{"compound": "reaction Hf(CH3O)(MeCp)2(NH)* + H* → Hf(MeCp)2(NH)* + CH3OH* on Hf/N-terminated HfN(100)", "method": "harmonic transition-state theory on r2SCAN+rVV10//rev-vdW-DF2", "remark": "the same calculation in rev-vdW-DF2 missed its lab check on barriers; a much lower path may exist; only an estimate, as no saddle converged", "common logarithm of the rate constant of the forward reaction in s⁻¹ per site, at 200 °C and unit coverages": -21.4, "common logarithm of the rate constant of the forward reaction in s⁻¹ per site, at 300 °C and unit coverages": -15.3, "common logarithm of the rate constant of the forward reaction in s⁻¹ per site, at 400 °C and unit coverages": -11.0}
{"compound": "non-crystalline In–Ga–Zn oxide with [In]:[Ga]:[Zn] = 5:1:6", "system": "hydroxyl's O at interstitial H (charge -1; with two electrons trapped on metals)", "method": "HSE06 ΔSCF on r2SCAN geometries", "remark": "a learned potential made the glass; without the cell's charged background, about 0.2 eV higher per unit of positive charge; most sites may ionize in a larger cell; some sites aren't minima in HSE06; most sites include a lasting rearrangement of the glass; most sites are probably less stable than at charge +1", "average O 1s BE shift for the 7 sites with 1 In and 2 Zn nearest neighbors (vs. the O mean in the defect-free film) [eV]": 1.52}
{"compound": "non-crystalline In–Ga–Zn oxide with [In]:[Ga]:[Zn] = 2:1:3", "system": "Zn atom (bonded to 4 O; 3.25 Å from the defect) at an O vacancy (charge 0; the missing O was bonded to 3 In and 1 Zn; nearest metals In at 2.2 Å, In at 2.3 Å, Zn at 2.4 Å, Zn at 3.2 Å and Zn at 3.2 Å)", "method": "r2SCAN meta-GGA", "remark": "not checked against measurements; a learned potential made the glass; it may ionize in a larger cell; includes a lasting rearrangement of the glass; with the core hole its sign may differ", "initial-state zinc 1s core-electron binding energy minus its mean value in the film without defects [eV]": 0.41, "initial-state contribution to the Zn 1s binding energy shift, referenced to the same atom with no defect present [eV]": 0.15}
{"compound": "Al(CH3)2Cl2* dissociating to Al(CH3)2Cl* + Cl* on Al/Cu-terminated θ-CuAl2(101)", "method": "r2SCAN+rVV10//rev-vdW-DF2", "remark": "the same calculation in rev-vdW-DF2 missed its lab check", "Ea from the adsorbed reactant [eV]": 0.20}
{"compound": "Rh", "space_group": "No. 225", "system": "(111) cleavage with V replacing Rh atoms at the fracture plane, 4.0 V per nm² or 1 per 4 primitive cells of the plane, neutral cell, cut between atomic planes 2.19 Å apart, with V in the crystal before cleaving", "method": "r2SCAN meta-GGA", "remark": "r2SCAN probably overstates the clean faces' magnetism", "q_Bader(V) [e]": 1.27, "shortest vanadium-rhodium distance [Å]": 2.646, "expansion perpendicular to the sheet [Å]": 0.00}
{"compound": "atomic Si adsorbed on Ru/Si-terminated CsCl-type RuSi(110) precovered with 14.4 Si per nm²", "system": "0.97 nm² cell", "method": "optB88-vdW//rev-vdW-DF2", "remark": "the same calculation in rev-vdW-DF2 missed its lab check on clean surfaces; the surface itself rearranges; an adsorbed state may be short-lived", "formation energy referenced to gas-phase SiH4 and H2 [eV]": -0.04, "ΔΔE_ads vs. clean surface (positive = weaker binding) [eV]": -0.09}
{"compound": "Mo substituting for Al at the Σ3 (111)[1-10] symmetric tilt grain boundary in CsCl-type RuAl", "system": "1.62 solute atoms per nm²", "method": "RPBE", "remark": "not checked against measurements; the solute's site lies off the boundary plane", "lowest segregation energy relative to the same kind of site in bulk RuAl (negative if bound) [eV]": 0.44}
{"compound": "CH2CHCH2 adlayer on Al-terminated Ni2Al3(10-11)", "system": "1.21 nm² cell", "method": "r2SCAN+rVV10//rev-vdW-DF2", "remark": "not checked against measurements", "E_f per adsorbate at 0.8 nm⁻² (average, referenced to CH4(g) and H2(g)) [eV]": 1.92, "E_f per adsorbate at 1.7 nm⁻² (average, referenced to CH4(g) and H2(g)) [eV]": 2.01, "E_f per adsorbate at 2.5 nm⁻² (average, referenced to CH4(g) and H2(g)) [eV]": 2.08, "E_f per adsorbate at 3.3 nm⁻² (average, referenced to CH4(g) and H2(g)) [eV]": 2.27, "E_f per adsorbate at 4.1 nm⁻² (average, referenced to CH4(g) and H2(g)) [eV]": 2.48, "E_f per adsorbate at 5.0 nm⁻² (average, referenced to CH4(g) and H2(g)) [eV]": 2.69}
{"compound": "near-interface V_C at SiO2/4H-SiC(1-100)", "system": "1.2 Å into the 4H-SiC from interface 2, at a site bonded to 4 Si", "method": "HSE06 hybrid DFT", "remark": "one site in one model; not converged with the cell's size; this method missed its lab check", "thermodynamic transition level ε(+2/0) relative to the 4H-SiC valence band maximum [eV]": 1.34, "+2/0 charge-transition level with respect to the 4H-SiC CBM, positive below it [eV]": 1.79, "(+2/0) charge transition level above the VBM of amorphous SiO2 [eV]": 3.84, "energy from the +2/0 transition level up to the amorphous SiO2 CBM [eV]": 3.63}
{"compound": "gaseous GeCl2(C2H4)", "system": "name: dichloro(ethylene)germanium", "method": "binary-encounter-Bethe (BEB) theory on G0W0 levels//ωB97X-D3(BJ)", "remark": "not checked against measurements", "electron energy at the ionization cross section maximum [eV]": 66}
{"compound": "non-crystalline In–Ga–Zn oxide with [In]:[Ga]:[Zn] = 1:3:6", "system": "O atom (neighbours Zn at 1.97 Å (which has 4 O), Zn at 2.04 Å (4 O), In at 2.09 Å (5 O), In at 2.33 Å (6 O); 2.45 Å from the defect) at an O vacancy (charge 0; the missing O was bonded to 1 Ga and 3 Zn; nearest metals Ga at 1.4 Å, Zn at 1.7 Å, Zn at 1.8 Å, Zn at 2.5 Å and Zn at 3.5 Å), 1 eV broadening, energy scale calibrated to ZnO's measured peak", "method": "r2SCAN with a full core hole", "remark": "not checked against measurements; a learned potential made the glass", "oxygen K-edge photoabsorption cross section at peak 1 of 3 [Mb]": 1.15, "absolute height of the 2nd of 3 peaks in the oxygen K-edge absorption spectrum [Mb]": 0.66, "O K-edge absorption cross section at the 3rd of 3 peaks [Mb]": 0.64}
{"compound": "TiN(100) surface without adsorbates", "system": "reaction WF6 → WF5* + F* (dissociative adsorption), 1.16 nm² cell", "method": "r2SCAN+rVV10", "remark": "its electronic state is in doubt; the path was followed in a higher electronic state", "ZPE correction to the reaction energy, separated reactants → product [eV]": -0.01}
{"compound": "an intermediate of the gas-phase ligand exchange TaH2I3 + BH3 → TaH3I2 + BH2I", "system": "singlet, with both the old and the new bonds", "method": "ωB97X-D3(BJ)", "boron–iodine distance for the bond that the reaction forms [Å]": 2.24, "B–I Mayer BO (bond made in the reaction)": 0.90}
{"compound": "ordered GeSe0.25S0.75", "space_group": "No. 2", "system": "Ta on the Ge site, an ordered alloy, on the 2i site with 3 S neighbours at a mean 2.44 Å", "method": "DD-RSH-CAM", "ZPL energy for electron capture by the +1 charge state [eV]": 0.87, "Franck–Condon shift for electron capture at charge +1 [eV]": 0.21, "average vibrational quantum for electron capture by a centre of charge +1 [meV]": 25, "lower limit on the Huang–Rhys factor for electron capture by a center of charge +1": 8.1, "classical nonradiative multiphonon (NMP) barrier for electron capture in charge state +1 [eV]": 0.54, "emission peak energy for radiative electron capture in charge state +1 [eV]": 0.67}
{"compound": "gas-phase oxidative addition Ru(cymene) + PH3 → RuH(cymene)(PH2)", "system": "cymene: p-cymene", "method": "ωB97X-D3(BJ)", "P···H distance for the cleaved bond in the product [Å]": 2.35, "residual P···H Mayer bond order in the product after cleavage of that bond": 0.12, "newly formed Ru–P bond distance in the product [Å]": 2.14, "Mayer bond order of the new Ru-P bond in the product": 1.46, "newly formed Ru–H bond distance in the product [Å]": 1.61, "Mayer bond order of the new Ru-H bond in the product": 0.82}
{"compound": "zinc-blende GaAs", "space_group": "F-43m", "system": "N on As's site next to a vacancy of As, charge +3, atom: Ga with 1 N at 1.97 Å and 2 As at 2.45 Å, 2.0 Å from the defect", "method": "r2SCAN meta-GGA", "ground-state partial charge on gallium from Bader analysis [e]": 0.87, "Δq_Bader(Ga) relative to the pristine bulk [e]": 0.20}